When an isolated neutral Si–Sc atom pair (zero of energy at infinitely separated atoms, lowest electronic state obtained) is calculated with scalar-relativistic CCSD(T) (remark: not checked against measurements), the interaction energy (0.15 Å apart) is 10322.8 eV, the interaction energy (0.2 Å apart) is 5912.2 eV, the interaction energy (0.25 Å apart) is 3738.2 eV, the interaction energy (0.3 Å apart) is 2567.1 eV, the interaction energy (0.35 Å apart) is 1794.1 eV and the interaction energy (0.4 Å apart) is 1260.4 eV.
When an isolated neutral Na–Te atom pair (zero of energy at infinitely separated atoms, lowest electronic state obtained) is calculated with scalar-relativistic MP2 (remark: not checked against measurements), the interaction energy (0.25 Å apart) is 6292.1 eV, the interaction energy (0.3 Å apart) is 4176.4 eV, the interaction energy (0.35 Å apart) is 2916.5 eV, the interaction energy (0.45 Å apart) is 1497.2 eV, the interaction energy (0.5 Å apart) is 1102.9 eV and the interaction energy (0.6 Å apart) is 638.9 eV.
When an isolated pair of neutral P and Rh atoms (lowest electronic state found, relative to the separate atoms) is calculated with scalar-relativistic PBE0 (remark: not checked against measurements), the interaction energy (1.1 Å apart) is 58.54 eV, the interaction energy (1.2 Å apart) is 34.63 eV, the interaction energy (1.3 Å apart) is 19.87 eV, the interaction energy (1.4 Å apart) is 10.46 eV, the interaction energy (1.5 Å apart) is 4.603 eV and the interaction energy (1.6 Å apart) is 1.025 eV.
We ran scalar-relativistic CCSD(T) on an isolated neutral Y–La atom pair (zero of energy at infinitely separated atoms, lowest electronic state obtained) (remark: not checked against measurements) and found that its interaction energy (1.5 Å apart) is 39.99 eV, its interaction energy (1.6 Å apart) is 27.03 eV, its interaction energy (1.8 Å apart) is 11.87 eV, its interaction energy (2 Å apart) is 4.107 eV, its interaction energy (2.2 Å apart) is 0.524 eV and its interaction energy (2.4 Å apart) is -0.900 eV.
When an isolated neutral N–Ba atom pair (zero of energy at infinitely separated atoms, lowest electronic state obtained) is calculated with scalar-relativistic ωB97M-V (remark: not checked against measurements), the interaction energy (1.1 Å apart) is 38.56 eV, the interaction energy (1.2 Å apart) is 21.85 eV, the interaction energy (1.3 Å apart) is 11.71 eV, the interaction energy (1.4 Å apart) is 5.638 eV, the interaction energy (1.5 Å apart) is 2.025 eV and the interaction energy (1.6 Å apart) is -0.121 eV.
We ran scalar-relativistic Hartree-Fock on an isolated neutral Se–Os atom pair (zero of energy at infinitely separated atoms, lowest electronic state obtained) (remark: not checked against measurements; lacks spin-orbit coupling, which matters here) and found that its interaction energy (1.1 Å apart) is 132.0 eV, its interaction energy (1.2 Å apart) is 83.95 eV, its interaction energy (1.3 Å apart) is 53.06 eV, its interaction energy (1.4 Å apart) is 33.43 eV, its interaction energy (1.5 Å apart) is 20.89 eV and its interaction energy (1.6 Å apart) is 12.60 eV.
We ran scalar-relativistic MP2 on an isolated pair of neutral K and Xe atoms (lowest electronic state found, relative to the separate atoms) (remark: not checked against measurements) and found that its interaction energy (0.9 Å apart) is 280.3 eV, its interaction energy (1 Å apart) is 196.7 eV, its interaction energy (1.1 Å apart) is 139.2 eV, its interaction energy (1.2 Å apart) is 98.63 eV, its interaction energy (1.3 Å apart) is 70.80 eV and its interaction energy (1.4 Å apart) is 52.19 eV.
When an isolated neutral He–Sb atom pair (zero of energy at infinitely separated atoms, lowest electronic state obtained) is calculated with scalar-relativistic MP2 (remark: not checked against measurements), the interaction energy (1.4 Å apart) is 5.316 eV, the interaction energy (1.5 Å apart) is 4.059 eV, the interaction energy (1.6 Å apart) is 3.261 eV, the interaction energy (1.8 Å apart) is 2.414 eV, the interaction energy (2 Å apart) is 1.463 eV and the interaction energy (2.2 Å apart) is 0.839 eV.
When an isolated pair of neutral Cu and In atoms (lowest electronic state found, relative to the separate atoms) is calculated with scalar-relativistic CCSD(T) (remark: not checked against measurements), the interaction energy (0.8 Å apart) is 399.2 eV, the interaction energy (0.9 Å apart) is 252.2 eV, the interaction energy (1.2 Å apart) is 63.53 eV, the interaction energy (1.3 Å apart) is 39.88 eV, the interaction energy (1.4 Å apart) is 25.02 eV and the interaction energy (1.5 Å apart) is 15.49 eV.
When an isolated neutral K–Ag atom pair (zero of energy at infinitely separated atoms, lowest electronic state obtained) is calculated with scalar-relativistic MP2 (remark: not checked against measurements), the interaction energy (0.7 Å apart) is 543.8 eV, the interaction energy (0.8 Å apart) is 320.5 eV, the interaction energy (0.9 Å apart) is 196.1 eV, the interaction energy (1 Å apart) is 124.7 eV, the interaction energy (1.1 Å apart) is 81.53 eV and the interaction energy (1.2 Å apart) is 53.98 eV.
When an isolated pair of neutral P and Rb atoms (lowest electronic state found, relative to the separate atoms) is calculated with scalar-relativistic LDA (remark: not checked against measurements), the interaction energy (0.2 Å apart) is 10340.8 eV, the interaction energy (0.25 Å apart) is 6365.5 eV, the interaction energy (0.3 Å apart) is 4139.5 eV, the interaction energy (0.35 Å apart) is 2838.6 eV, the interaction energy (0.4 Å apart) is 2039.1 eV and the interaction energy (0.45 Å apart) is 1510.1 eV.
We ran scalar-relativistic Hartree-Fock on an isolated neutral Ag–Os atom pair (zero of energy at infinitely separated atoms, lowest electronic state obtained) (remark: not checked against measurements) and found that its interaction energy (0.4 Å apart) is 7983.3 eV, its interaction energy (0.45 Å apart) is 5519.0 eV, its interaction energy (0.5 Å apart) is 3921.7 eV, its interaction energy (0.6 Å apart) is 2135.6 eV, its interaction energy (0.7 Å apart) is 1225.4 eV and its interaction energy (0.8 Å apart) is 714.7 eV.
We ran scalar-relativistic CCSD(T) on an isolated neutral F–Fe atom pair (zero of energy at infinitely separated atoms, lowest electronic state obtained) (remark: not checked against measurements) and found that its interaction energy (0.9 Å apart) is 49.22 eV, its interaction energy (1 Å apart) is 29.10 eV, its interaction energy (1.1 Å apart) is 15.51 eV, its interaction energy (1.2 Å apart) is 6.889 eV, its interaction energy (1.3 Å apart) is 1.716 eV and its interaction energy (1.4 Å apart) is -1.318 eV.
When an isolated pair of neutral Ca and Kr atoms (lowest electronic state found, relative to the separate atoms) is calculated with scalar-relativistic CCSD(T) (remark: not checked against measurements), the interaction energy (0.4 Å apart) is 2558.0 eV, the interaction energy (0.45 Å apart) is 1805.4 eV, the interaction energy (0.5 Å apart) is 1308.6 eV, the interaction energy (0.6 Å apart) is 750.6 eV, the interaction energy (0.7 Å apart) is 471.7 eV and the interaction energy (0.8 Å apart) is 311.4 eV.
We ran scalar-relativistic LDA on an isolated neutral As–Sn atom pair (zero of energy at infinitely separated atoms, lowest electronic state obtained) (remark: not checked against measurements) and found that its interaction energy (2.2 Å apart) is -3.478 eV.
We ran scalar-relativistic r2SCAN on an isolated neutral Ne–Ta atom pair (zero of energy at infinitely separated atoms, lowest electronic state obtained) (remark: not checked against measurements) and found that its interaction energy (0.25 Å apart) is 6978.1 eV, its interaction energy (0.3 Å apart) is 4489.9 eV, its interaction energy (0.35 Å apart) is 2975.1 eV, its interaction energy (0.4 Å apart) is 2049.3 eV, its interaction energy (0.45 Å apart) is 1458.6 eV and its interaction energy (0.5 Å apart) is 1060.4 eV.
We ran scalar-relativistic PBE0 on an isolated neutral He–Cs atom pair (zero of energy at infinitely separated atoms, lowest electronic state obtained) (remark: not checked against measurements) and found that its interaction energy (2.4 Å apart) is 0.389 eV, its interaction energy (2.6 Å apart) is 0.227 eV, its interaction energy (2.8 Å apart) is 0.145 eV, its interaction energy (3 Å apart) is 0.100 eV, its interaction energy (3.25 Å apart) is 0.068 eV and its interaction energy (3.5 Å apart) is 0.049 eV.
When an isolated pair of neutral Fe and Ba atoms (lowest electronic state found, relative to the separate atoms) is calculated with scalar-relativistic r2SCAN (remark: not checked against measurements), the interaction energy (0.7 Å apart) is 667.4 eV, the interaction energy (0.8 Å apart) is 401.6 eV, the interaction energy (0.9 Å apart) is 239.8 eV, the interaction energy (1 Å apart) is 144.2 eV, the interaction energy (1.1 Å apart) is 88.04 eV and the interaction energy (1.2 Å apart) is 54.21 eV.
We ran scalar-relativistic r2SCAN on an isolated neutral Al–Hf atom pair (zero of energy at infinitely separated atoms, lowest electronic state obtained) (remark: not checked against measurements) and found that its interaction energy (0.25 Å apart) is 8874.2 eV, its interaction energy (0.3 Å apart) is 5621.6 eV, its interaction energy (0.35 Å apart) is 3738.4 eV, its interaction energy (0.4 Å apart) is 2593.6 eV, its interaction energy (0.45 Å apart) is 1852.3 eV and its interaction energy (0.5 Å apart) is 1343.5 eV.
We ran scalar-relativistic r2SCAN on an isolated neutral B–Tl atom pair (zero of energy at infinitely separated atoms, lowest electronic state obtained) (remark: not checked against measurements) and found that its interaction energy (0.5 Å apart) is 675.0 eV, its interaction energy (0.6 Å apart) is 389.3 eV and its interaction energy (0.7 Å apart) is 228.3 eV.
We ran scalar-relativistic r2SCAN on an isolated pair of neutral Cl and Cd atoms (lowest electronic state found, relative to the separate atoms) (remark: not checked against measurements) and found that its interaction energy (2.2 Å apart) is -2.048 eV.
We ran scalar-relativistic PBE0 on an isolated neutral Si–Nb atom pair (zero of energy at infinitely separated atoms, lowest electronic state obtained) (remark: not checked against measurements) and found that its interaction energy (1.8 Å apart) is 0.090 eV and its interaction energy (2 Å apart) is -1.999 eV.
When an isolated neutral Rh–Hf atom pair (zero of energy at infinitely separated atoms, lowest electronic state obtained) is calculated with scalar-relativistic MP2 (remark: not checked against measurements), the interaction energy (0.4 Å apart) is 7344.0 eV, the interaction energy (0.45 Å apart) is 5106.9 eV, the interaction energy (0.5 Å apart) is 3576.7 eV, the interaction energy (0.7 Å apart) is 1067.0 eV, the interaction energy (0.8 Å apart) is 615.3 eV and the interaction energy (0.9 Å apart) is 357.3 eV.
We ran scalar-relativistic LDA on an isolated neutral P–Se atom pair (zero of energy at infinitely separated atoms, lowest electronic state obtained) (remark: not checked against measurements) and found that its interaction energy (0.2 Å apart) is 9595.9 eV, its interaction energy (0.25 Å apart) is 5955.4 eV, its interaction energy (0.3 Å apart) is 3854.9 eV, its interaction energy (0.35 Å apart) is 2615.2 eV, its interaction energy (0.4 Å apart) is 1854.2 eV and its interaction energy (0.45 Å apart) is 1364.8 eV.